First-principles data

crystal & symmetry & method & result \\
\hline
monoclinic NaSrBO$_3$ & P2$_1$/c & r2SCAN & mean Bader charge on sodium atoms 0.87 e; mean Bader charge on strontium atoms 1.63 e; mean Bader charge on boron atoms 2.38 e; mean Bader charge on oxygen atoms -1.63 e \\
monoclinic SrCoO$_3$ & C2/c & r2SCAN+U & mean Bader charge on strontium atoms 1.67 e; mean Bader charge on cobalt atoms 1.60 e; mean Bader charge on oxygen atoms -1.09 e \\
tetragonal Ta$_4$VMo$_5$ & P4/mmm & r2SCAN & mean Bader charge on tantalum atoms 0.55 e; mean Bader charge on vanadium atoms 0.67 e; mean Bader charge on molybdenum atoms -0.58 e \\
TlGaI4 & P21/c & r2SCAN+rVV10 & mean Bader charge on thallium atoms 0.63 e; mean Bader charge on gallium atoms 1.04 e; mean Bader charge on iodine atoms -0.42 e \\
orthorhombic LaPt$_2$Cu$_3$ & Cmmm & r2SCAN & mean Bader charge on lanthanum atoms 1.68 e; mean Bader charge on platinum atoms -0.88 e; mean Bader charge on copper atoms 0.03 e \\
orthorhombic Ba$_3$AuGa & Fmmm & r2SCAN & mean Bader charge on barium atoms 1.00 e; mean Bader charge on gold atoms -1.55 e; mean Bader charge on gallium atoms -1.47 e \\
rhombohedral Tl$_2$YInBr$_6$ & R3 & r2SCAN+rVV10 & mean Bader charge on thallium atoms 0.72 e; mean Bader charge on yttrium atoms 2.08 e; mean Bader charge on indium atoms 0.75 e; mean Bader charge on bromine atoms -0.71 e \\
tetragonal TiMnRh$_6$ & P4/mmm & r2SCAN & mean Bader charge on titanium atoms 1.57 e; mean Bader charge on manganese atoms 0.91 e; mean Bader charge on rhodium atoms -0.41 e \\
cubic ZrCu$_5$ & F$\bar{4}$3m & r2SCAN & mean Bader charge on zirconium atoms 1.66 e; mean Bader charge on copper atoms -0.33 e \\
orthorhombic Ca$_3$BiP & Pnma & r2SCAN+rVV10 & mean Bader charge on calcium atoms 1.41 e; mean Bader charge on bismuth atoms -2.07 e; mean Bader charge on phosphorus atoms -2.16 e \\
pyrite-type NiS2 & Pa-3 & r2SCAN & mean Bader charge on nickel atoms 0.81 e; mean Bader charge on sulfur atoms -0.41 e \\
C12H16N2O4 & P-1 & r2SCAN+rVV10 & mean Bader charge on carbon atoms 0.27 e; mean Bader charge on hydrogen atoms 0.07 e; mean Bader charge on oxygen atoms -0.84 e; mean Bader charge on nitrogen atoms -0.52 e \\
Na4NiRuO6 & C2 & r2SCAN+U & mean Bader charge on sodium atoms 0.86 e; mean Bader charge on nickel atoms 1.39 e; mean Bader charge on ruthenium atoms 2.08 e; mean Bader charge on oxygen atoms -1.15 e \\
monoclinic Mg$_3$Cu$_4$Al$_2$ & C2/m & r2SCAN & mean Bader charge on magnesium atoms 1.56 e; mean Bader charge on copper atoms -1.69 e; mean Bader charge on aluminum atoms 1.04 e \\
cubic Ra$_2$NbMoO$_6$ & Fm$\bar{3}$m & r2SCAN+U & mean Bader charge on radium atoms 1.62 e; mean Bader charge on niobium atoms 2.78 e; mean Bader charge on molybdenum atoms 1.99 e; mean Bader charge on oxygen atoms -1.34 e \\
tetragonal PbS$_2$ & I4/mcm & r2SCAN & mean Bader charge on lead atoms 1.09 e; mean Bader charge on sulfur atoms -0.54 e \\